Simulation summary

[HSE06 on r2SCAN geometries] amorphous multicomponent oxide with In, Ga and Zn cations in a mole ratio of 4:1:1, O atom (bonded to 3 In and 1 Zn; 3.40 Å from the defect) at an O vacancy holding one H (charge -1; as H on metal; the missing O was bonded to 2 In and 1 Ga; nearest metals In at 1.7 Å, In at 1.8 Å, In at 2.1 Å, In at 3.0 Å and In at 3.6 Å) (remark: such values missed their lab check; a learned potential made the glass; it may ionize in a larger cell; metals trap two of the electrons, and in HSE06 such forms are almost never as stable as charge +1): ¹⁷O QCC (C_Q) = 1.26 MHz
[HSE06 on r2SCAN geometries] amorphous gallium zinc oxide with an atomic Ga:Zn ratio of 2:1, O atom (bonded to 2 Ga and 1 Zn; 2.45 Å from the defect) at interstitial H (charge -1; as a hydroxyl; nearest metals Ga at 2.4 Å, Ga at 2.4 Å, Ga at 2.5 Å, Ga at 2.5 Å and Ga at 2.6 Å) (remark: such values missed their lab check; a learned potential made the glass; metals trap two of the electrons, and in HSE06 such forms are almost never as stable as charge +1): ¹⁷O QCC (C_Q) = 6.03 MHz
[LAK on r2SCAN geometries] amorphous InGaZnO4 of low density (5.53 g/cm³), O atom (bonded to 1 In, 2 Ga and 1 Zn; 3.08 Å from the defect) at interstitial H (charge -1; as H on metal; nearest metals Zn at 1.8 Å, In at 1.9 Å, Ga at 2.6 Å, Zn at 2.7 Å and Ga at 3.4 Å) (remark: such values missed their lab check; a learned potential made the glass; usually not the lowest form at this charge): ¹⁷O QCC (C_Q) = 2.15 MHz
[HSE06 on r2SCAN geometries] amorphous multicomponent oxide with In, Ga and Zn cations in a mole ratio of 3:1:1, O atom (bonded to 3 In and 1 Ga; 2.70 Å from the defect) at an O vacancy holding one H (charge +1; as H on metal; the missing O was bonded to 3 In; nearest metals In at 2.1 Å, In at 2.1 Å, In at 2.1 Å, Ga at 3.5 Å and In at 3.8 Å) (remark: such values missed their lab check; a learned potential made the glass): ¹⁷O QCC (C_Q) = 2.51 MHz